Compound  Symmetry  System  Theory  Remark  Result
AuNaK2O  P4/mmm  -  SOGGA11  -  CBM effective mass 0.40 m_0
SrZrNi2  P4/mmm  -  PET-OMat-S (machine-learned potential)  without LO-TO splitting  highest-frequency Γ mode without LO–TO splitting 200 1/cm
Bi2HgInSb2  Pm  -  r²SCAN  -  average Sb-site bond length (6 nearest neighbors) 3.089 angstrom
CuRh2Ge  Fm-3m  -  r²SCAN  -  a-axis length 5.932 angstrom; calculated density 10.88 g/cm3; average nearest-neighbor distance ⟨dNN⟩ 2.569 angstrom
ScAlBi2O6  Cm  -  LDA  -  CBM effective mass 0.95 m_0
Al2ZnNiEu  I4mm  -  PET-OMat-S (machine-learned potential)  -  C44 44.03 GPa; isotropic Poisson ratio (VRH) 0.307; aggregate compressional wave velocity VP 4.422 km s⁻¹; shear sound speed (polycrystalline) 2.333 km s⁻¹; Debye temperature from elastic constants 293.3 K
InIr5  P-62m  constrained to the Pt5In lattice  GGA-PBEsol  -  ρλ product along [001] 8.405 10⁻¹⁶ Ω m²
AlCuPdRh  F-43m  at 3 GPa  HSE  -  theoretical band gap Eg 0.00 eV
K2TiTeO6  Fm-3m  -  MACE-MPA-0 (machine-learned potential)  -  isotropic shear modulus μ (Hill approximation) 101.3 GPa; Young's modulus E in the Hill approximation 246.5 GPa; C11 280.6 GPa; C12 76.80 GPa; C44 101.0 GPa; isotropic Poisson ratio (VRH) 0.216
Zn2HgCdTe2Se2  Cm  -  GGA-PBEsol  -  isotropic shear modulus μ (Hill approximation) 18.48 GPa; Young's modulus E in the Hill approximation 49.40 GPa; largest normal-mode wavenumber at the simulation cell's Brillouin-zone center 208.7 1/cm; excess enthalpy over a mechanical mixture of Cm CdHgZn2Te4 and Cm CdHgZn2Se4 11.83 meV per atom; isotropic Poisson ratio (VRH) 0.336; aggregate compressional wave velocity VP 3.441 km s⁻¹
SiC (silicon carbide)  Cmmm  under +6.75% shear between [010] and [100]  r2SCAN+D3(BJ)  -  average nearest-neighbor distance ⟨dNN⟩ 1.621 angstrom; shortest C–neighbor distance in the first coordination shell 1.371 angstrom; maximum distance from C to its first-shell neighbors 1.371 angstrom
Bi2GaInMg4N8  Pm  -  GGA-PBEsol  -  CBM effective mass 0.08 m_0
AlSrF6  Fm-3m  -  TPSS  -  electronic DOS in a window of about ±0.2 eV centered on the Fermi energy 1.702 states/eV per atom
MoNbZrN3  P6_322  -  MACE-MPA-0 (machine-learned potential)  -  C44 113.8 GPa; isotropic Poisson ratio (VRH) 0.341; aggregate compressional wave velocity VP 7.769 km s⁻¹; shear sound speed (polycrystalline) 3.814 km s⁻¹; Debye temperature from elastic constants 570.3 K
AlIn4P2As3  R3m  -  r²SCAN  -  lowest optical phonon frequency at Γ (imaginary shown as negative) 35.30 1/cm; κl,avg (300 K) 21.93 W/m-K; phonon thermal conductivity perpendicular to the c-axis at 300 K 24.91 W/m-K; average κL at 300 K (isotopically pure) 21.98 W/m-K
Ni3C  R-3c  +2% biaxial strain in the (10-10) plane  HSEsol  -  theoretical band gap Eg 0.00 eV